1. BiGe<sub>7</sub>O<sub>15</sub>F (space group P1), (010) surface plane: r²SCAN (remark: may be polar) surface energy 0.82 J/m2
2. Be<sub>4</sub>GeAs<sub>4</sub> (space group P-43m), (111) surface plane: r²SCAN (remark: perhaps lowered by a distortion) surface energy 0.59 J/m2
3. ordered Hf<sub>1.5</sub>Zr<sub>1.5</sub>O<sub>5</sub>Se (space group P2<sub>1</sub>/c), (001) surface plane: r2SCAN+rVV10 surface energy 1.78 J/m2
4. CdHgCuTe<sub>3</sub> (space group C2/m), (11-8) surface plane: r2SCAN+rVV10 surface energy 0.25 J/m2
5. AlCa<sub>3</sub>Ge<sub>2</sub> (space group Pnma), (101) surface plane: r²SCAN surface energy 0.65 J/m2
6. Ir<sub>2</sub>Co<sub>5</sub> (space group C2/m), (111) surface plane: r²SCAN surface energy 2.40 J/m2
7. stannite CdAg<sub>2</sub>GeSe<sub>4</sub> (space group I-42m), (001) surface plane: r²SCAN (remark: may be polar) surface energy 0.89 J/m2
8. pseudobrookite TiGa<sub>2</sub>O<sub>5</sub>, (023) surface plane: r²SCAN surface energy 0.98 J/m2
9. SnRb (space group I4<sub>1</sub>/acd), (101) surface plane: r²SCAN surface energy 0.23 J/m2
10. Cd<sub>7</sub>Mg<sub>24</sub>TlPS<sub>31</sub> (space group R3m), (01-12) surface plane: r²SCAN surface energy 0.62 J/m2
11. AuLa<sub>2</sub> (space group Pnma), (210) surface plane: GGA-PBEsol surface energy 0.91 J/m2
12. Zn2AlPN4 (space group Pc), (210) surface: r²SCAN surface energy 2.13 J/m2
13. Be<sub>3</sub>Cu<sub>13</sub>Ge<sub>2</sub> (space group P-6m2), (11-20) surface plane: r²SCAN surface energy 1.36 J/m2
14. Ga<sub>2</sub>Ni (space group Pmm2), (010) surface plane, no spin: r²SCAN surface energy 1.51 J/m2
15. ordered In<sub>0.5</sub>Al<sub>0.5</sub>Cl<sub>2</sub> (space group I4<sub>1</sub>/a), (114) surface plane: r²SCAN (remark: perhaps lowered by a distortion) surface energy 0.09 J/m2
16. VCr<sub>2</sub>AlO<sub>6</sub> (space group R3), (10-14) surface plane: r²SCAN surface energy 1.79 J/m2
17. Ga<sub>4</sub>BaO<sub>7</sub> (space group P6<sub>3</sub>/m), (10-10) surface plane: r²SCAN surface energy 1.13 J/m2
18. GaSi23 (space group Pm-3n), (210) surface: r²SCAN (remark: perhaps lowered by a distortion) surface energy 1.07 J/m2
19. RuOsTe4 (space group P2/m), (110) surface: r2SCAN+rVV10 surface energy 1.05 J/m2
20. C<sub>2</sub>O<sub>7</sub>S (space group C2), (101) surface plane: r2SCAN+rVV10 surface energy 0.11 J/m2
21. LaIrSi3 (space group I4mm), (100) surface: r²SCAN surface energy 1.30 J/m2
22. KSnCl3 (space group Pna21), (102) surface: r2SCAN+rVV10 surface energy 0.22 J/m2
23. Ba<sub>2</sub>Ca<sub>3</sub>O<sub>9</sub> (space group C2), (100) surface plane: r²SCAN surface energy 0.56 J/m2
24. (C<sub>16</sub>H<sub>17</sub>ONTe)(C<sub>16</sub>H<sub>17</sub>O<sub>2</sub>N) (space group P1), (001) surface plane: r2SCAN+D4 surface energy 0.14 J/m2
25. BiSbO<sub>4</sub> (bismuth antimonate) (space group Pnna), (010) surface plane: r²SCAN (remark: may be polar) surface energy 1.64 J/m2
26. Tb2CdS4 (space group Fd-3m), (100) surface: r²SCAN surface energy 0.67 J/m2
27. (10-1)-oriented triclinic GdIn7Se20 surface (space group P1): r2SCAN+rVV10 surface energy 0.14 J/m2
28. ScNi3 (space group Pmc21), (110) surface: r²SCAN surface energy 1.98 J/m2
29. Sc<sub>2</sub>GeO<sub>5</sub> (space group C2/c), (20-1) surface plane: r²SCAN surface energy 1.12 J/m2
30. ReTa<sub>3</sub>La<sub>12</sub>O<sub>28</sub> (space group Pm), (011) surface plane: r²SCAN (remark: may be polar) surface energy 0.95 J/m2
31. In<sub>8</sub>Bi<sub>7</sub>GdS<sub>24</sub> (space group Cm), (100) surface plane: r²SCAN surface energy 0.23 J/m2
32. Heusler SnHfPd<sub>2</sub> (space group Fm-3m), (331) surface plane: GGA-PBEsol surface energy 1.52 J/m2